DFT results

Task: estimate the Boltzmann equation in r²SCAN+U+rVV10 result for KCoO2 in Pbca (temperature: 300) (remark: without scattering by spins).
Answer: mean lattice thermal conductivity in r2SCAN+U with dispersion forces at 300 K 1.53 W/(m K)